Simulation summary

Within PBE0@PBE, the (010) facet of orthorhombic MgSiN2 (16.2 Å film) is found to have a conduction band minimum below the vacuum level of 1.73 eV.

The (11-20) facet of HgSnCO (space group R3m) (10.9 Å film) was studied in PBE, where its surface energy per unit area equals 0.93 J m⁻².

Substitutional Ag on the Mg site in MgIn2Se4 (space group R-3m) (1 in 4) was studied in r2SCAN+rVV10 (remark: doubtful: the moment doesn't fit the electron count, so bands are partly filled on this k-mesh), where its computed ε(lowest unoccupied) − ε(highest occupied) equals 0.000 eV.

RuIrCu6Al8 (space group Cmmm) was studied in MACE-MPA-0 (machine-learned potential), where its ΔE_f equals -0.37 eV/atom.